Y2AuSn in Amm2 by GGA-PBEsol => volume 25 Å3/atom
Zn2Ge2AsP3 in C2, temperature: 300 by Boltzmann equation in PET-MAD, on a structure that the potential relaxed and DFT didn't => wave-like tunneling fraction of κ_L at 300 K from the Boltzmann transport equation with a machine learning potential 0.00 %, fractional four-phonon scattering rate Γ_4/Γ_tot of heat-carrying phonons at 300 K from the Boltzmann transport equation (BTE) using an ML interatomic potential 8.0 %, mean free path above which phonons carry half of the heat at 300 K (Boltzmann transport, machine-learned potential) 298.1 nm, κ_lat (a axis, 300 K, MLIP-BTE) 27.44 W/m·K, κ_lat along the b axis at 300 K from the phonon Boltzmann equation with a machine-learned potential 26.19 W/m·K, κ_L,c(300 K) from MLIP + phonon BTE 28.59 W/m·K
1T-niobium(IV) telluride(0001) surface by r2SCAN+rVV10 => surface formation energy 0.2 J m-2
Y3Sc2Ga3O12 garnet by an independent-particle absorption spectrum (r2SCAN, shifted to HSE06's gap) => refractive-index anisotropy Δn at 589 nm (when below the direct energy gap) 0.000, refractive index at 589 nm (for photon energies below the direct gap) 1.93, calculated blueshift of the optical absorption onset from the electronic band gap 0.02 eV, double refraction for 589 nm light 0.000, 589 nm refractive index 1.932 [experimental value: refractive index 1.93 (garnet, at 1060 nm)]
ε-Au3In by r2SCAN, from the Fermi surface => ⟨ω_p⟩ 8.12 eV
W3B in Cmcm by the Boltzmann equation for a metal (r2SCAN, scaled by Ziman's formula, with PBEsol's spin-orbit correction) => r2SCAN Ziman electron-phonon resistivity at 77 K, SOC-corrected where applicable 9.70 μΩ cm
Ag2InF6 in P321 by r²SCAN => bulk modulus K 55 GPa
BiGa2Se4 in P4/nnc by r2SCAN+rVV10 => lattice contribution to the thermal conductivity along a at 300 K (Boltzmann transport, r2SCAN functional) 2.22 W/m·K, b-axis κ_l at T = 300 K obtained by solving the BTE with the r²SCAN functional 2.22 W/m·K, lattice thermal conductivity κ_L in the c direction at 300 K from the phonon BTE with the r2SCAN functional 4.71 W/m·K, r2SCAN BTE mean free path Λ_50 at 50% thermal conductivity accumulation at 300 K 55.2 nm, mean κ_lat at 300 K with no phonon–isotope scattering (r2SCAN phonon BTE) 3.14 W/m·K, r2SCAN BTE 4ph share of heat-carrying phonon scattering at T = 300 K 6.9 %
Ca2Pd2Pb in Fdd2 by r²SCAN => magnetic moment 0.0 μB per atom
LaPtAg in Cmcm by GGA-PBEsol => magnetic moment 0.0 μB per atom
Li2SeO4 in R-3 by r²SCAN => highest principal lattice thermal conductivity (LTC) at 300 K from an r2SCAN phonon BTE calculation 5.61 W/m·K
ZnIn2SeS3 in P1, temperature: 300 by Boltzmann equation in r2SCAN => r2SCAN BTE lattice thermal conductivity at 300 K, averaged over x, y and z 6.75 W/m·K, lattice thermal conductivity along the least conductive direction at 300 K (r2SCAN) 5.75 W/m·K, maximum-to-minimum directional phonon thermal conductivity ratio at 300 K from the r²SCAN functional 1.36, r2SCAN average phonon linewidth-to-frequency ratio at 300 K 1.4 %, off-diagonal share of the lattice thermal conductivity at 300 K from r2SCAN Boltzmann transport 0.86 %
Hf2Zr3Ge4 in P21/c by r²SCAN => formation energy -0.8 eV per atom
La6MoO12 in R-3 by r2SCAN+rVV10 => mass per unit volume 6.19 g/cm3, energy above the convex hull of competing phases 11 meV/atom, crystal binding energy relative to isolated atoms 6.93 eV per atom
NaRa3Ti5Ta3O21 in Cmc21 by r²SCAN => formation energy -3.2 eV per atom
Sc3Sb2Se in P-3m1 by r2SCAN+rVV10 => mass per unit volume 5.40 g/cm3, energy above the convex hull of competing phases 22 meV/atom, crystal binding energy relative to isolated atoms 4.85 eV per atom, electronic density of states at the Fermi level N(E_F) 0.32 per eV per atom
GdY2Ni9 in R-3m, (10-11) surface by r²SCAN => surface formation energy 1.8 J m-2
MgMo2O4 in Fd-3m by HSE06 => calculated smallest direct band-gap energy E_g,dir 2.62 eV, mass per unit volume 5.71 g/cm3, energy above the convex hull of competing phases 121 meV/atom
stannite CuZn2InS4 in I-42m by Boltzmann equation in r2SCAN => off-diagonal share of the lattice thermal conductivity at 300 K from r2SCAN Boltzmann transport 1.45 %, κ_L,max/κ_L,min at 300 K (r2SCAN, BTE) 1.01, lattice thermal conductivity along the least conductive direction at 300 K (BTE, r2SCAN) 13.55 W/m·K, mean fractional phonon linewidth at T = 300 K from r²SCAN Boltzmann transport calculations 1.55 %, r2SCAN BTE lattice thermal conductivity at 300 K, averaged over x, y and z 13.61 W/m·K, r²SCAN κ_l,avg at T = 300 K and grain size d = 20 nm 2.34 W/m·K
YAgPb in P-62m by r²SCAN => mass per unit volume 9.09 g/cm3, energy above the convex hull of competing phases 20 meV/atom, crystal binding energy relative to isolated atoms 3.77 eV per atom, electronic density of states at the Fermi level N(E_F) 0.13 per eV per atom
luzonite Ga3AlAs4 by r2SCAN+rVV10 => formation energy -0.5 eV per atom
Nd4ZnSe3 in I4/mmm by r²SCAN => phonon-limited resistivity at 300 K along the most conductive direction (r2SCAN, with any spin-orbit correction) 42.58 μΩ cm
double perovskite Ba2MgWO6 in Fm-3m by Boltzmann equation in r2SCAN => off-diagonal share of the lattice thermal conductivity at 300 K from r2SCAN Boltzmann transport 4.00 %, κ_L,max/κ_L,min at 300 K (r2SCAN, BTE) 1.00, lattice thermal conductivity along the least conductive direction at 300 K (BTE, r2SCAN) 7.58 W/m·K, mean fractional phonon linewidth at T = 300 K from r²SCAN Boltzmann transport calculations 1.60 %, average lattice thermal conductivity at 300 K (r2SCAN) 7.58 W/m·K
NaNbO2(0001) surface in P63/mmc by r²SCAN (remark: may be polar) => surface formation energy 1.9 J m-2